Within r2SCAN, an O atom (bonded to 2 In and 1 Ga; 2.79 Å from the defect) at an O vacancy (charge +2; the missing O was bonded to 1 In, 1 Ga and 1 Zn; nearest metals Ga at 2.1 Å, In at 2.5 Å, Zn at 2.5 Å, In at 3.3 Å and Ga at 3.4 Å) in a-InGaZnO4 at a low density of 4.75 g/cm³ (remark: not checked against measurements; a learned potential made the glass; without the cell's charged background, about 0.2 eV higher per unit of positive charge; with the core hole its sign may differ) is found to have an initial-state ΔBE(O 1s) vs. the O mean in the defect-free film of 0.01 eV and an initial-state O 1s core-level binding energy shift relative to the same atom in the defect-free structure of -0.07 eV.
Within optB88-vdW//r2SCAN+rVV10, the reaction MoCl4* + H2 → MoHCl3* + HCl on amorphous SiO2 with an OH density of 4.1 per nm², holding the product of O-H* + MoCl5 → O-MoCl4* + HCl (simulation cell cross-section 1.45 nm²) (remark: not checked against measurements; from a constrained structure, not a true saddle; one patch of a glass that a learned potential made; the precursor's own reaction is doubtful; the slab has a lower form) is found to have an E_TS − E(separated reactants) of 0.95 eV.